NaMgInBr6 (space group P-31c) | r2SCAN+rVV10 | conduction-band effective mass: 0.61 m0
CdPtF6 (space group R-3) | r2SCAN meta-GGA | conduction-band effective mass: 2.50 m0
BaRhAsO6 (space group P312) | r2SCAN meta-GGA | conduction-band effective mass: 9.60 m0
Ga2Te3 (space group I41md) | r2SCAN+rVV10 | conduction-band effective mass: 0.40 m0 [measured: Ga2Te3 (α, cubic, F-43m): electron mass 0.39 m_e]